Calculated properties

r²SCAN run on orthorhombic LaNi3In6 (001) surface [Pmmn, No. 59], La-terminated, with 2 In beneath and, on the other side, In-terminated, with 2 In beneath finished: mean specific surface energy = 1.02 J/m2, mean direction-averaged surface stress (tensile positive) = 1.0 N/m